DFT results

aqueous [In(C5H10NO2S)(H2O)4]²⁺, pentagonal bipyramidal, singlet, ligand bound by 1 amine N, 1 carboxyl O and 1 thioether S; ligand, in any protonation state: L-methioninate by B3LYP-D4/C-PCM with no outer waters -> bond length from In to the ligand's carboxyl O 2.242 Å, bond length from In to the ligand's amine N 2.283 Å, bond length from In to the ligand's thioether S 2.616 Å, shortest bond length from In to water 2.220 Å, longest bond length from In to water 2.374 Å
aqueous [In(C$_{6}$H$_{8}$N$_{3}$O$_{2}$)(H$_{2}$O)$_{3}$]²⁺ ion, octahedral, singlet, ligand bound by 1 amine N, 1 carboxyl O and 1 ring N, protonated at ring N; ligand, in any protonation state: L-histidinate by B3LYP-D4/C-PCM with no outer waters -> bond length from In to the ligand's carboxyl O 2.186 Å, bond length from In to the ligand's ring N 2.202 Å, bond length from In to the ligand's amine N 2.241 Å, shortest bond length from In to water 2.217 Å, longest bond length from In to water 2.237 Å